Simulation summary

Within PBEsol, a neutral tungsten antisite on the niobium site (next to 8 Nb) in Nb5W (space group Cmmm, No. 65) (24-atom cell, Nb-rich) is found to have a formation energy of 0.04 eV.
Within PBEsol, a (001)-oriented surface of MgAgF4 (space group P21/c, No. 14) (5.4 Å film) is found to have an electron work function of 7.00 eV.